Crystal & Case & Method & Remark & Initial-state ΔBE(Zn 1s) vs. the Zn mean in the defect-free film [eV] & Initial-state Zn 1s core-level binding energy shift relative to the same atom in the defect-free structure [eV] \\
\hline
am-InGaZnO4 & Zn atom (with a share of the trapped electrons; neighbours O at 1.94, 1.99 and 1.99 Å; nearest metal In at 2.58 Å; 2.2 Å from the defect) at an O vacancy holding one H (charge -1; as H on metal; the missing O was bonded to 1 In and 3 Zn; nearest metals In at 1.4 Å, Zn at 2.2 Å, Zn at 2.4 Å, Zn at 3.0 Å and In at 3.2 Å) & DFT-r2SCAN & not checked against measurements; a learned potential made the glass; metals trap two of the electrons, and in HSE06 such forms are almost never as stable as charge +1; includes a lasting rearrangement of the glass; without the cell's charged background, about 0.2 eV higher per unit of positive charge; with the core hole its sign may differ & 0.20 & 0.09 \\
a-In–Ga–Zn–O with cation ratio In:Ga:Zn = 2:1:3 & Zn atom (bonded to 4 O; 3.08 Å from the defect) at interstitial H (charge -1; as H on metal; nearest metals In at 1.7 Å, Ga at 2.6 Å, Zn at 2.7 Å, Ga at 2.8 Å and Zn at 3.1 Å) & DFT-r2SCAN & not checked against measurements; a learned potential made the glass; usually not the lowest form at this charge; includes a lasting rearrangement of the glass; without the cell's charged background, about 0.2 eV higher per unit of positive charge; with the core hole its sign may differ & -0.11 & 0.06 \\